First-principles data

ZrCs2Cl4Br2 [C2/m]
functional: LDA
remark: doubtful
directionally averaged hole effective mass (harmonic mean): 2.735 m_0

GaHf2C [P63/mmc]
functional: PET-OMAD-S (machine-learned potential)
lowest zone-center optical phonon frequency (negative if imaginary): 49.72 cm⁻¹

L10 PtCo [P4/mmm], uniaxial strain ∥ [110]: +1.2%
functional: MACE-MPA-0 (machine-learned potential)
strain energy E_s: 1.275 meV atom⁻¹
longitudinal stress in uniaxial tension (+) or compression (−): 2.550 GPa

Al2InPAs2 [Immm]
functional: PBEsol+SOC
electronic density of states near the Fermi level (within about 0.2 eV): 0.371 states/eV per atom

ZnPd6W [P4/mmm]
functional: GGA-PBEsol
lowest zone-center optical phonon frequency (negative if imaginary): 106.8 cm⁻¹
300 K lattice-scattering resistivity in the basal plane: 36.50 μΩ-cm
ρ_c (phonon-limited, 300 K): 64.42 μΩ-cm
λ_e-ph: 0.196
mean free path of electrons at 300 K: 9.440 nm

ordered Hg0.5Zn0.5Se [P3m1]
functional: LC-ωPBE
calculated minimum direct band gap: 5.150 eV

VGaO4 [C2/m]
functional: r²SCAN
remark: without LO-TO splitting
ω_max(Γ): 964 cm⁻¹

PtPdLa4Si6 [C2]
functional: GGA-PBEsol
longitudinal wave speed c_L in a polycrystal: 5.101 km/s
isotropic aggregate V_S: 2.833 km/s
Debye temperature (elastic): 339.8 K